First-principles data

low-density non-crystalline InGaZnO₄ (mass density 4.75 g/cm³), O atom (bonded to 2 In, 1 Ga and 1 Zn at 1.94 to 2.32 Å), defect-free, melt-quenched sample 3 by HSE06 on r²SCAN geometries (remark: such values missed their lab check; a learned potential made the glass) -> oxygen-17 quadrupolar coupling C_Q 1.93 MHz